Simulation summary

compound, symmetry, system, functional, remark, CQ(¹⁷O) [MHz], spin-up minus spin-down electron count in the atom's Voronoi cell [electrons]
alpha-quartz silicon dioxide, P3221, "nearest-neighbor Al_Si–F_O pair, charge -1, spin 1/2, about C1 symmetry, nucleus: O with 2 Si at 1.60 to 1.63 Å, 1.63 Å from the atom with the most spin", r2SCAN on HSE06 geometries, this charge is never the stable one, -5.22, 0.032